DFT results

DFT-LDA gives Zr2PtS6 (space group P-3m1) a mean electron effective mass of 0.57 m_e.

PBEsol+SOC predicts that Mn4AlC2As (space group P-6m2) (spins ferromagnetic) has a net magnetic moment of 0.9 μB/atom.